crystal  space group  case  functional  net moment change per monovacancy (ΔM_vac) [Bohr magnetons]
AgCuCdSiS₄  Pc  V_S×  r2SCAN  0.00